According to PET-OMat-S (machine-learned potential), Hf3Ti4N7 (space group Immm) has a G_Hill of 142.9 GPa, a polycrystalline Young's modulus (Hill) of 360.9 GPa, a ν_H of 0.262, a longitudinal sound velocity v_l (polycrystalline) of 6.934 km s⁻¹, a polycrystalline shear wave velocity of 3.937 km s⁻¹ and a Debye temperature from elastic wave velocities of 593.0 K.
At the PET-MAD-S 1.6 (machine-learned potential) level, Zn5HgSe2Te4 (space group P3m1) shows a G_Hill of 22.54 GPa, a polycrystalline Young's modulus (Hill) of 58.49 GPa, a stiffness matrix element C11 of 77.31 GPa, a stiffness matrix element C12 of 33.33 GPa, a stiffness matrix element C13 of 28.38 GPa and a stiffness matrix element C33 of 99.85 GPa.